Simulation summary

HfZrSn2S8 [C2/m], selenium on the sulfur site (Se_S) (next to 1 Hf, 1 Sn and 1 Zr), 1-in-16 replacement; r2SCAN; cell length a 12.84 Å; lattice parameter b 7.353 Å; unit cell dimension c 7.371 Å; average nearest-neighbor distance at the 3-coordinate dopant site 2.707 Å; change in cell volume per atom 0.809 %
TaNb3Mo [P-1]; r2SCAN; cell length a 5.445 Å; lattice parameter b 5.446 Å; unit cell dimension c 6.473 Å
Mg3MoN4 [C2/m]; HSE06; cell length a 9.154 Å; lattice parameter b 7.104 Å; unit cell dimension c 5.992 Å; density 3.834 g cm⁻³; mean distance to the closest neighbouring atom 1.937 Å; conventional unit cell angle β 90.70 degrees
HfZr4Zn3 [P4/mmm], Ta substituting for Zr (next to 4 Hf, 4 Zn and 4 Zr), 1 in 16; r2SCAN (remark: doubtful: the cell may not be fully relaxed); cell length a 3.202 Å; unit cell dimension c 15.12 Å; average nearest-neighbor distance at the 12-coordinate dopant site 3.022 Å
WPt2, film with its surfaces parallel to the (010) planes, slab thickness of about 8 Å; PBEsol; cell length a 2.759 Å; lattice parameter b 8.261 Å; mean distance to the closest neighbouring atom 2.687 Å; vertical distance between the top and bottom atoms 5.856 Å
Hf4Zr2CoBi2 [Amm2]; r2SCAN; cell length a 3.637 Å; lattice parameter b 13.59 Å; unit cell dimension c 7.837 Å; density 11.78 g cm⁻³; mean distance to the closest neighbouring atom 2.823 Å; avg. distance from Hf to its 2 NNs 2.686 Å
Y4Sc3InN8 [P2/m]; r2SCAN; cell length a 5.769 Å; lattice parameter b 3.345 Å; unit cell dimension c 11.07 Å
Ca3GeN3 [R-3], C substituting for N, 1 in 12; r2SCAN; cell length a 9.226 Å; unit cell dimension c 9.256 Å; average distance from the dopant site to its nearest neighbor 1.908 Å; change in cell volume per atom 0.884 %
Si8C7Ge [Pmm2]; r2SCAN; cell length a 3.140 Å; lattice parameter b 6.400 Å; unit cell dimension c 9.056 Å
TiS2I2, sheet; r2SCAN; cell length a 7.184 Å; lattice parameter b 11.90 Å; vertical distance between the top and bottom atoms 3.845 Å
NaIn2GaF6 [Fm-3m]; r2SCAN; cell length a 8.396 Å
MnGaAl2 [I4/mmm]; r2SCAN; cell length a 3.791 Å; unit cell dimension c 7.970 Å; density 5.178 g cm⁻³; mean distance to the closest neighbouring atom 2.681 Å; min. internuclear distance 2.681 Å
delafossite AgInO2 [R-3m], hafnium on the indium site (Hf_In), 1-in-7 replacement; r2SCAN; cell length a 3.288 Å; unit cell dimension c 19.12 Å; change in cell volume per atom 1.168 %
CuAl3As2Se2 [P-4m2]; r2SCAN; cell length a 3.973 Å; unit cell dimension c 11.27 Å
La5Ru3Ga2 [I213], tin on the gallium site (Sn_Ga), 1-in-8 replacement; r2SCAN; cell length a 9.935 Å; average nearest-neighbor distance at the 3-coordinate dopant site 2.781 Å; change in cell volume per atom 0.999 %
V3Cr2 [I4/mmm], W substituting for Cr, 1 in 10; r2SCAN; cell length a 2.928 Å; unit cell dimension c 14.68 Å; average nearest-neighbor distance at the 8-coordinate dopant site 2.568 Å; change in cell volume per atom 1.663 %
WTiO4 [P21212]; r2SCAN; cell length a 4.652 Å; lattice parameter b 5.001 Å; unit cell dimension c 5.562 Å; density 7.590 g cm⁻³; mean distance to the closest neighbouring atom 1.926 Å; min. internuclear distance 1.917 Å
Ca3UO6 [R-3]; PBEsol; cell length a 9.567 Å; unit cell dimension c 11.34 Å
Cu5Sn [F-43m]; r2SCAN; cell length a 6.847 Å
Ta2AlC MAX phase [P63/mmc], molybdenum on the tantalum site (Mo_Ta), 1-in-16 replacement; r2SCAN; cell length a 3.076 Å; unit cell dimension c 13.89 Å; average nearest-neighbor distance at the 3-coordinate dopant site 2.171 Å; change in cell volume per atom -0.406 %
Cu2CdSnSSe3 [Cm]; r2SCAN; cell length a 8.174 Å; lattice parameter b 8.187 Å; unit cell dimension c 6.962 Å
Mo3B2 [P4/mbm], gallium on the molybdenum site (Ga_Mo) (6-fold site), 1-in-18 replacement; r2SCAN; cell length a 5.998 Å; unit cell dimension c 3.159 Å; average nearest-neighbor distance at the 6-coordinate dopant site 2.414 Å; change in cell volume per atom -0.007 %
hexagonal ZrO, lanthanum on the zirconium site (La_Zr) (6-fold site), 1-in-18 replacement; r2SCAN; cell length a 5.347 Å; unit cell dimension c 3.201 Å; average nearest-neighbor distance at the 6-coordinate dopant site 2.422 Å; change in cell volume per atom 2.665 %
SrMg4La5 [P4/mmm], Y substituting for La (8-fold site), 1 in 20; r2SCAN; cell length a 4.013 Å; unit cell dimension c 21.32 Å; average nearest-neighbor distance at the 8-coordinate dopant site 3.354 Å; change in cell volume per atom -0.581 %